DFT results

We ran r2SCAN meta-GGA on rhombohedral Al4HfZr2C6 (No. 160) and found that its N(E) within ~0.4 eV of E_F is 0.132 states/eV per atom.
When monoclinic CaAg2Zn9 (No. 12) is calculated with vdW-DF3-opt2, the N(E) within ~0.4 eV of E_F is 0.228 states/eV per atom.